Computed values

## BaYAgSe₃ (P2₁/m, #11), (1 0 0) surface, Ag-terminated, with Se beneath, from the bulk band edges
r2SCAN+rVV10 results
EA: 3.74 eV

## SrAgP (P6₃/mmc, #194), (10-12) surface, AgP-terminated, with 2 Sr beneath, from the bulk band edges
DFT-HSE06 results
EA: 2.22 eV